HSE06 hybrid DFT predicts that Ti<sub>2</sub>VMo<sub>2</sub> (R-3m) has a near-Fermi-level density of states (DOS, window half-width ≈ 0.2 eV) of 0.889 states/eV per atom, a polycrystalline shear modulus in the Voigt-Reuss-Hill approximation of 57.52 GPa, a Hill-averaged Young's modulus of 156.4 GPa, a C<sub>11</sub> of 260.0 GPa, a C<sub>12</sub> of 162.9 GPa and a C<sub>13</sub> of 137.2 GPa.

DFT (PBEsol) gives Hf<sub>2</sub>B<sub>3</sub>C (Imm2) (remark: without LO-TO splitting) a highest optical phonon frequency at Γ of 853 1/cm.

DFT (PBEsol) predicts that Ir<sub>5</sub>Pt<sub>3</sub> (P4/mmm) (at 7.5 GPa) has a lowest zone-center optical phonon frequency (negative if imaginary) of 54.56 1/cm.

rVV10 predicts that Ge<sub>2</sub>In<sub>2</sub>STe<sub>4</sub> (P-3m1) has a near-Fermi-level density of states (DOS, window half-width ≈ 0.2 eV) of 0.269 states/eV per atom.

r2SCAN meta-GGA gives Lu<sub>2</sub>GeMoO<sub>8</sub> (I-4) (same cell size and shape as La<sub>2</sub>GeMoO<sub>8</sub>) a computed E<sub>gap</sub> of 2.42 eV.

r2SCAN meta-GGA predicts that ordered Sn<sub>0.5</sub>Ge<sub>0.5</sub> (P-3m1) has a lowest zone-center optical phonon frequency (negative if imaginary) of 39.38 1/cm.

r2SCAN meta-GGA gives FeB<sub>2</sub> (R-3m) a ρ of 5.754 g cm⁻³, an average nearest-neighbor distance of 1.866 Å, a unit-cell edge length a of 2.987 Å, a c-axis lattice parameter of 17.35 Å and an avg. NN distance at the Fe site (10 neighbors) of 2.124 Å.

HSE03 predicts that ZrNi<sub>2</sub>Zn<sub>3</sub> (P6/mmm) (remark: without LO-TO splitting) has a highest optical phonon frequency at Γ of 334 1/cm.